Computed values

1. reaction WH2Cp2(g) + 5 N2H4(g) → W(s) + 10 HCN(g) + 11 H2(g): rev-vdW-DF2 (remark: this method missed its lab check, putting depositions too far uphill) reaction energy without zero-point or thermal corrections 10.45 eV, Gibbs free energy change at 200 °C for gaseous reactants and products each at 1 bar -2.61 eV, Gibbs free energy change at 300 °C for gaseous reactants and products each at 1 bar -4.73 eV, Gibbs free energy change at 400 °C for gaseous reactants and products each at 1 bar -6.88 eV
2. reaction Mo(PhEt)2(g) → Mo(s) + 2 PhEt(g), PhEt: ethylbenzene: optB88-vdW//rev-vdW-DF2 (remark: this method missed its lab check, putting depositions too far uphill) reaction energy without zero-point or thermal corrections -1.43 eV, Gibbs free energy change at 200 °C for gaseous reactants and products each at 1 bar -2.40 eV, Gibbs free energy change at 300 °C for gaseous reactants and products each at 1 bar -2.60 eV, Gibbs free energy change at 400 °C for gaseous reactants and products each at 1 bar -2.80 eV
3. reaction Sc(MeCp)3(g) + SiH4(g) → ScSi(s) + 3 cyclo[C(CH2)CHCHCHCH](g) + 7/2 H2(g): RPBE//rev-vdW-DF2 (remark: this method missed its lab check, putting depositions too far uphill) reaction energy without zero-point or thermal corrections 4.46 eV, Gibbs free energy change at 200 °C for gaseous reactants and products each at 1 bar 1.00 eV, Gibbs free energy change at 300 °C for gaseous reactants and products each at 1 bar 0.40 eV, Gibbs free energy change at 400 °C for gaseous reactants and products each at 1 bar -0.21 eV
4. reaction Mo(C6H6)2(g) + 8/3 SiH3Cl(g) → MoSi2(s) + 2 C6H6(g) + 2/3 SiCl4(g) + 4 H2(g): r2SCAN+rVV10//rev-vdW-DF2 (remark: this method missed its lab check, putting depositions too far uphill) reaction energy without zero-point or thermal corrections -3.41 eV, Gibbs free energy change at 200 °C for gaseous reactants and products each at 1 bar -5.01 eV, Gibbs free energy change at 300 °C for gaseous reactants and products each at 1 bar -5.32 eV, Gibbs free energy change at 400 °C for gaseous reactants and products each at 1 bar -5.63 eV